DFT results

According to HSE06, the complex formed by an interstitial C atom and an interstitial F atom in c-Si (charge 0, spin 1/2, about Cs symmetry, nucleus: Si with 4 Si at 2.30 to 2.37 Å, 3.4 Å from the atom with the most spin, mean of 2 alike) (remark: sensitive to the k-mesh; the isotropic part lacks core polarization) has an isotropic hyperfine constant a(²⁹Si) of -38.7 MHz and a ²⁹Si anisotropic hyperfine parameter b (with A∥ = a + 2b) of -6.49 MHz.
At the r2SCAN on HSE06 geometries level, P on C's site next to interstitial H in 4H-SiC in P63mc (4H polytype, charge +1, spin 1/2, on the hexagonal site of C, about Cs symmetry, nucleus: Si with 4 C at 1.87 to 1.89 Å, 4.08 Å from the atom with the most spin, mean of 2 alike) (remark: this charge is never the stable one; the isotropic part lacks core polarization) shows an isotropic hyperfine constant a(²⁹Si) of -17.5 MHz and a ²⁹Si anisotropic hyperfine parameter b (with A∥ = a + 2b) of -1.72 MHz.
At the HSE06 level, C on Si's site next to a vacancy of Si in alpha-quartz SiO2 in P3221 (charge -3, spin 1/2, about C1 symmetry, nucleus: Si with 4 O at 1.60 to 1.62 Å, part of the defect, 4.0 Å from the atom with the most spin) (remark: HSE06, which gave the structure, may spread the hole too far; the isotropic part lacks core polarization) shows an isotropic hyperfine constant a(²⁹Si) of 0.03 MHz and a ²⁹Si anisotropic hyperfine parameter b (with A∥ = a + 2b) of -0.21 MHz.
According to PBEsol on HSE06 geometries, the complex formed by a B substitutional on Si and an interstitial H atom in β-Si<sub>3</sub>N<sub>4</sub> in P6<sub>3</sub>/m, no. 176 (charge -1, spin 1/2, about C1 symmetry, nucleus: Si with 4 N at 1.73 to 1.74 Å, 2.79 Å from the atom with the most spin) (remark: this charge is never the stable one; the isotropic part lacks core polarization) has an isotropic hyperfine constant a(²⁹Si) of -1.93 MHz and a ²⁹Si anisotropic hyperfine parameter b (with A∥ = a + 2b) of -0.49 MHz.